| formula | symmetry | case | method | result | observed |
|---|---|---|---|---|---|
| TiAu2 | I4/mmm | +0.8% uniaxial strain along [100] | MACE-MPA-0 (machine-learned potential) | lowest optical phonon at the zone centre (negative if imaginary) 112.4 cm⁻¹ | - |
| wurtzite ZnSe | P63mc | -1.5% biaxial strain in the (10-10) plane | PBEsol+D3(BJ) | lowest optical phonon at the zone centre (negative if imaginary) 45.10 cm⁻¹; mean electronic relative permittivity 7.169; long-wavelength refractive index (mean over directions) 2.677 | unstrained ZnSe (F-43m): electronic permittivity = 5.75 (286 K), refractive index = 2.62 (average index, visible) |
| CdAl2Te4 | P4/nbm | - | optPBE-vdW | lowest optical phonon at the zone centre (negative if imaginary) -52.50 cm⁻¹ | - |
| Mg2Cd2HgTe5 | R3m | at 4.5 GPa | PET-MAD-S 1.6 (machine-learned potential) | lowest optical phonon at the zone centre (negative if imaginary) 15.30 cm⁻¹ | - |